DFT results

Crystal	Case	Theory	Remark	Result
amorphous InGaZnO4	O atom (bonded to 2 Ga and 1 Zn; 2.92 Å from the defect) at an O vacancy holding two H (charge 0; as two H on metals; the missing O was bonded to 2 Ga and 1 Zn; nearest metals Ga at 1.7 Å, Ga at 1.9 Å, Zn at 2.0 Å, Zn at 3.8 Å and In at 3.9 Å)	LAK on r2SCAN geometries	such values missed their lab check; a learned potential made the glass	electric quadrupole coupling constant C_Q of the O-17 nucleus 4.61 MHz
H-terminated Si(111) with one H per top-layer Si atom	etch step H2O2(g) → H2O (near the surface, with no covalent bond to it) + O (on its neighbour Si and the site's own Si), with the surface's Si-Si (the named bond) parted (the first reaction of H2O2 near the Si-Si back bond of (*Si)2Si(OH)2; once the site has reacted with 1 H2O), 1.15 nm² cell	HSE06-D3(BJ)//r2SCAN+rVV10 with a CCSD(T) cluster correction	not checked against measurements	ΔE_ads before reaction (negative if bound) -0.49 eV; reaction energy relative to the separated reactants -5.67 eV
gas-phase reaction HOCl⁻ (weakly bound complex) → ClO⁻ + H	-	ωB97M-V//ωB97X-D3(BJ)	not checked against measurements	ΔE_diss(0 K) 3.75 eV
O vacancy near the interface of HfO2 on SiO2 on Si(001)	0.1 Å into the amorphous SiO2 from interface 3, the second interface of SiO2 with HfO2, total charge +1, reaction: H in the O vacancy → the vacancy + H on a nearby anion	r2SCAN + harmonic transition-state theory	one path at one site in one model; only H's modes are counted; no tunnelling; not checked against measurements	factor by which the forward reaction is faster with hydrogen than with deuterium at 125 °C 1.9; factor by which the forward reaction is faster with hydrogen than with deuterium at 400 °C 1.6
zb-GaN:Ca,Ta with Ca on 4.17% and Ta on 2.08% of cation sites	stress-free, one quasi-random Ga45Ca2TaN48 cell	r2SCAN+rVV10	-	CN_eff(Ga) 4.0; average bond length of Ga 1.948 angstrom; CN_eff(Ta) 4.0; average bond length of Ta 1.947 angstrom; CN_eff(Ca) 4.0; average bond length of Ca 2.221 angstrom
CH3NCH* → CH2NCH* + H* on Hf/N-terminated HfN(100)	-	optB88-vdW//rev-vdW-DF2	not checked against measurements; the program warned about an electronic state	reaction energy with each species adsorbed separately 0.43 eV
non-crystalline In–Ga–Zn oxide with [In]:[Ga]:[Zn] = 4:1:1	In atom (bonded to 5 O; 3.87 Å from the defect) (the higher in shift of 2 such) at an O vacancy (charge 0; the missing O was bonded to 1 In and 2 Ga; nearest metals Ga at 1.4 Å, In at 1.9 Å, Ga at 2.0 Å, In at 3.5 Å and In at 3.6 Å)	r2SCAN	not checked against measurements; a learned potential made the glass; with the core hole its sign may differ	In 1s binding energy shift without final-state effects, relative to the In average in the defect-free film 0.43 eV; initial-state ΔBE(In 1s) vs. the same atom without the defect 0.26 eV
reaction Ni(CH3N(CH3)CHCH(CH3)O)(dmap)* → Ni(dmap)* + CH3N(CH3)CHCH(CH3)O* on Ni/Si-terminated NiSi(111)	dmap: 1-dimethylamino-2-propoxide	harmonic transition-state theory on r2SCAN+rVV10//rev-vdW-DF2	the same calculation in rev-vdW-DF2 missed its lab check on barriers; the saddle has no imaginary mode on a rigid slab; the barrier may be too low, as DFT didn't follow the whole path	log10(k_f/s⁻¹) at 200 °C 9.6; log10(k_f/s⁻¹) at 300 °C 10.2; log10(k_f/s⁻¹) at 400 °C 10.6; 300 °C reverse rate constant per site at unit coverages, log10(k/s⁻¹) -5.9
non-crystalline In–Ga–Zn oxide with [In]:[Ga]:[Zn] = 5:1:3	In atom (bonded to 6 O at 2.08 to 2.47 Å), defect-free, quenched sample 1	r2SCAN with semicore states	such values missed their lab check, which had only other elements; a learned potential made the glass	¹¹⁵In quadrupolar coupling constant C_Q 235 MHz
a free-standing (010) film of 6 cation layers cut from antipolar orthorhombic (Pbca) ZrO2	indexed on a 10.1 × 5.3 × 5.1 Å cell, at +3% biaxial strain, bare	r2SCAN+rVV10	not checked against measurements; it may have no barrier to the lower form; only metastable; the k-mesh can miss a band edge	mean ionization potential (IP) of the top and bottom surfaces 8.17 eV; electron affinity χ (two-surface average) 4.01 eV; theoretical energy band gap (counting any surface states) 4.2 eV
bare Ru(0001)	F atom (bonded to Ta; F-Ta 1.87 Å) of intact adsorbed TaF5, coverage 0.99 per nm²	PBEsol ΔSCF on r2SCAN+rVV10 geometries	its lab check passed, but had no case like this	E_B(F 1s) (E_F = 0, calibrated to one experimental line) 684.35 eV
amorphous In-Ga-Zn oxide (In:Ga:Zn = 1:2:1)	O atom (bonded to 1 In, 1 Ga and 2 Zn; 3.39 Å from the defect) at an O vacancy holding two H (charge 0; as two H on metals; the missing O was bonded to 1 In, 2 Ga and 1 Zn; nearest metals Zn at 1.9 Å, Ga at 2.0 Å, In at 2.2 Å, Ga at 3.0 Å and Ga at 3.2 Å)	HSE06 on r2SCAN geometries	such values missed their lab check; a learned potential made the glass; includes a lasting rearrangement of the glass	electric quadrupole coupling constant C_Q of the O-17 nucleus 3.68 MHz